compound & space group & functional & absorption cross section per unit volume of a small sphere in water from 400 to 700 nm [μm²/μm³] & absorption cross section per unit volume of a small sphere in water from 700 to 1350 nm [μm²/μm³] \\
\hline
Mg$_{2}$Ag$_{5}$In$_{3}$ & C2/m & r2SCAN meta-GGA & 10 & 3.0 \\